With ωB97M-V/SMD//B3LYP-D4, we obtain for Ti-O bond scission by aqueous OH⁻ in Ti(OH)3-OSi(OH)3 (a model cluster for Ti silicate) (1 M etchant, +3 explicit H2O, hydrolytic cleavage) (remark: this method missed its lab check; the vibrations don't confirm a saddle; includes the metal's uptake of water; the metal may hold too few waters; forms with a further bridge, which can be much lower, were left out) an electronic barrier to Ti–O bond scission measured from the separated reactants of -98.1 kJ/mol.
Calculations on the aqueous cleavage of the Nb-N bond of NbO(OH)2-NHNbO(OH)2 (a cluster model of the oxidised surface of a nitride of Nb) by OH⁻ (3 further explicit waters, etchant at 1 mol/L, hydrolysis) with ωB97M-V/SMD//B3LYP-D4 (remark: this method missed its lab check; includes the metal's uptake of water; the metal may hold too few waters; forms with a further bridge, which can be much lower, were left out) yield an electronic barrier to Nb–N bond scission measured from the separated reactants of -184.3 kJ/mol and a ΔEel(separated reactants → product complex) of -257.3 kJ/mol.
With ωB97M-V/SMD//B3LYP-D4, we obtain for Ge-H bond oxidation by H2O2 in water (SiGe cluster model Ge(GeH3)(SiH3)2-H) (one-step oxidation, [etchant] = 1 M, 3 extra explicit H2O) (remark: this method missed its lab check; probably too high, as this functional overestimates saddles with a long O-O bond) an electronic energy of the transition state relative to the separated reactants (Ge-O forms, H-O forms, Ge-H breaks, O-O breaks and H transfer) of 114.1 kJ/mol.